| formula | system | theory | remark | result |
|---|---|---|---|---|
| an O vacancy holding one H in amorphous In2O3 (in cells of 150 atoms) | 7 sampled sites that can trap electrons, Fermi level at the conduction band minimum | DFT-r2SCAN | a learned potential made the glass; not checked against measurements | fraction of sites with thermodynamically stable charge state +1 100 % |
| an O vacancy holding one H in amorphous In-Ga-Mg oxide (In:Ga:Mg = 1:1:1) | 12 sampled sites that can trap electrons, Fermi level at the conduction band minimum | DFT-HSE06 | a learned potential made the glass; not checked against measurements | fraction of sites with thermodynamically stable charge state +1 83 %; fraction of sites with thermodynamically stable charge state -1 17 % |